Calculated properties

Compound  Symmetry  Case  Method  Remark  Ballistic conductance per cross-sectional area (300 K, current along the wire) [×10¹⁵ S/m²]
TaC  Fm-3m  free-standing 0.79 nm diameter [110] nanowire, 14 atoms per repeat, as Ta7C7, in a competing spin state with moments of up to 0.38 μB that sum to 0.93 μB  r2SCAN  not checked against measurements; magnetic here, unlike the bulk, perhaps spuriously; functionals differ widely on its moments; another spin state competes  0.521